DFT results

carbon (Fd-3m, #227), H interstitial defect neighboring a Sn substitutional, charge +1, nearly C3v symmetry, local vibrational mode: the highest of 2, mainly a stretch of C-H by r²SCAN → harmonic vibrational wavenumber 3325 cm-1, wavenumber ν̃ in the harmonic approximation for ²H on the defect's H site 2438 cm-1, ω_harm (one ¹²C → ¹³C, 1.03 Å from defect H) 3316 cm-1
dimer-reconstructed Si(100)-(2×1) surface with each dimer atom capped by one I, etch step (*Si)2(*SiI)SiI + Br(g) → (*Si)2SiIBr + *SiI• (Br• breaking the Si-Si dimer bond), cell area 1.18 nm² by RPBE//r2SCAN+rVV10 (remark: not checked against measurements; includes the strain of a crowded layer; other bonds change too; without the halogen atom's spin-orbit coupling) → reaction energy ΔE = E(product) − E(separated reactants), most favorable site found 0.90 eV
AlN(10-10), with one NH2 on each top Al and one H on each top N, after replacing 6.5 NH2 per nm² by Br, removal of one surface atom as AlBr3(g), 0.93 nm² cell by r2SCAN+rVV10 (remark: not checked against measurements; an upper bound) → ΔE_removal at the most favorable site found, with any ligands drawn from the surface 4.64 eV
single Pd atom on freestanding 1T-ZrS2 monolayer with two S vacancies at nearest sites on opposite faces by r2SCAN+rVV10 (remark: not checked against measurements; the empty opening is metastable) → penetration barrier through the sheet from the most stable site 1.13 eV
wurtzite ZnO(10-10) face after fluorination to 11.9 F atoms per nm², Ta atom (in Cl4Ta; bonded to 4 Cl, and to O and F of the surface) of reacted TaCl5 (split into Cl4Ta (on F, O and Zn) and Cl (on Zn)), surface coverage 0.75 nm⁻² by r2SCAN+rVV10 (remark: the surface is metastable, as it has a lower form; other products may be lower) → smallest bonded Ta–Cl distance 2.27 Å, longest Ta–Cl bond length 2.59 Å, Ta–O(surf) bond length 1.87 Å, Ta–F(surf) bond length 1.96 Å, height above the topmost non-hydrogen atom of the adsorbate-free surface 0.2 Å
aqueous species Hf(C2O4)2(OH)2(H2O)²⁻, pentagonal bipyramidal, singlet, ligand bound by 4 carboxyl O; ligand, in any protonation state: oxalate by B3LYP-D4/C-PCM with 12 explicit outer waters → Hf–O(ligand carboxyl) bond distance (mean) 2.200 Å, d_avg(Hf–OH) 2.068 Å, average Hf–OH₂ bond length 2.277 Å, number of hydrogen bonds donated to outer-sphere water molecules 4, number of solute–outer water hydrogen bonds with the solute as acceptor 8
gas-phase protolysis Ir(acac)(CO)2 + CH3CH(CH3)OH → Ir(CH3CH(CH3)O)(CO)2 + Hacac, Hacac: acetylacetone (enol), acac: acetylacetonate by collision-limit rate theory on PBE0-D3(BJ)//ωB97X-D3(BJ) (remark: the same calculation in ωB97M-V missed its lab check on rates; no saddle was found, and the real rate may be far lower) → decadic logarithm of an upper limit on the reaction rate constant in cm³ per molecule per second at 100 °C in the high-pressure limit -26.3, decadic logarithm of an upper limit on the reaction rate constant in cm³ per molecule per second at 200 °C in the high-pressure limit -22.4, decadic logarithm of an upper limit on the reaction rate constant in cm³ per molecule per second at 300 °C in the high-pressure limit -19.9, decadic logarithm of an upper limit on the reaction rate constant in cm³ per molecule per second at 400 °C in the high-pressure limit -18.1
amorphous indium gallium zinc oxide with an atomic ratio of In:Ga:Zn = 2:1:3, O atom (bonded to 3 In; to 3 In and 1 Zn without the defect; 1.99 Å from the defect) at interstitial H (charge +1; as a hydroxyl; nearest metals Ga at 2.4 Å, In at 2.5 Å, Zn at 2.6 Å, Zn at 2.7 Å and In at 3.2 Å) by LAK on r2SCAN geometries (remark: such values missed their lab check; a learned potential made the glass; includes a lasting rearrangement of the glass) → NQCC C_Q for ¹⁷O 2.96 MHz
rutile germanium dioxide, Cu incorporated on the Ge sublattice, spin state with total moment 3 μB for defect charge 0 and 2 μB for defect charge -1 by HSE06 + one-dimensional multiphonon theory (remark: from an extrapolated curve; near or past the s-wave limit, so it only shows fast capture; such values missed their lab check badly, and real capture can be far faster) → σ_p(T = 300 K) for direct multiphonon capture of a hole at a defect of charge -1 6.1e-14 cm², σ_p(T = 150 K) for direct multiphonon capture of a hole at a defect of charge -1 5.4e-14 cm², σ_p(T = 450 K) for direct multiphonon capture of a hole at a defect of charge -1 7.4e-14 cm², direct multiphonon hole capture coefficient at 300 K for the defect in charge state -1 6.3e-07 cm³/s, E_a(σ_p) near 300 K, q = -1 before capture 0.01 eV
amorphous Al3O3N, reaction Al-O + HCl → Al-Cl + H-O of one molecule with one Al-O bond, at one 1.72 Å bond picked as typical, with the attacked Al bonded to 3 O and 1 N, and the leaving O to 3 Al at angles of 109° and 144° to the bond by PBE0-D3(BJ) on r2SCAN+rVV10 geometries (remark: a learned potential made the glass; the molecule falls apart with no barrier; the attacked bond doesn't fully break) → calculated cell bandgap at the Γ point after the reaction 5.26 eV
α-PbO2-type TiO2 with 1 In and 1 V both substituting for Ti per 16 formula units, lowest in energy of the arrangements tried, cell shape and volume relaxed, space group P1 by r2SCAN+rVV10 (remark: not checked against measurements; the α-PbO2-type cell's phonons weren't tested) → mean Ti–X distance (X = bonded atom) 1.938 Å, effective number of neighbours coordinating titanium 5.5, mean V–X distance (X = bonded atom) 1.802 Å, effective number of neighbours coordinating vanadium 4.5, mean In–X distance (X = bonded atom) 2.116 Å, effective number of neighbours coordinating indium 5.9
CH3NCCH2 adsorbed on Al-terminated Ni2Al3(10-11) by rev-vdW-DF2 → change in zero-point energy upon adsorption 0.07 eV, net Bader charge of the adsorbate -1.60 e, adsorption-induced work function change at a coverage of one adsorbate per 1.21 nm² -0.15 eV, highest adsorbate normal-mode frequency (harmonic approximation) 3042 cm-1
4H-SiC(0001) with a single hydrogen atom chemisorbed on each first-layer Si atom, etch step (*C)3Si• + CH2F2(g) → (*C)3SiF + CH2F(g) (the dangling bond taking F from CH2F2), in-plane cell area of 0.98 nm² by r2SCAN+rVV10 (remark: this method missed its lab check on barriers; on the hexagonally stacked one of this polytype's two terraces; semilocal DFT tends to lower or remove radicals' barriers) → activation energy from the adsorbed state 0.79 eV, transition-state energy relative to the separated reactants 0.64 eV, backward activation energy E_a,b (adsorbed products as reference) 2.28 eV, overall E_a (max. rise from any state to a later one, incl. desorption) 0.79 eV
amorphous solid Ta45Si30C25, quenched from the melt by LDA on PBEsol geometries (remark: some light atoms bonded to each other; a learned potential made the glass) → DOS at the Fermi level 0.39 states/(eV atom)
amorphous Ga-Zn oxide (Ga:Zn = 1:2), O atom (bonded to 1 Ga and 3 Zn at 1.90 to 2.19 Å), defect-free, quenched sample 3 by r²SCAN (remark: such values missed their lab check; a learned potential made the glass) → NQCC C_Q for ¹⁷O 3.03 MHz, asymmetry η_Q of the quadrupole coupling tensor 0.39
third transition state in the aqueous cleavage of the Si-O bond of Si(OH)3-OAs(OH)2 (a cluster model of arsenic-doped oxide) by HF with HCl, 3 further explicit waters, etchant at 1 mol/L, its parts already together, associative path; at this point: H transfer by B3LYP-D4/C-PCM → d(Si–O) for the bond to the leaving group 1.872 Å, imaginary frequency magnitude 295 cm-1